First-principles data

Lu2SnGeO7 [Imma, No. 74] / DFT-HSE06 (remark: doubtful: it includes the strain energy of another functional's geometry) / energy of mixing ΔE_mix (reference states: Lu2Sn2O7 and Lu2Ge2O7, both in space group Fd-3m): 3.510 meV per atom
Lu4Sn3GeO14 [R-3m, No. 166] / DFT-HSE06 (remark: doubtful: it includes the strain energy of another functional's geometry) / energy of mixing ΔE_mix (reference states: Lu2Sn2O7 and Lu2Ge2O7, both in space group Fd-3m): 2.114 meV per atom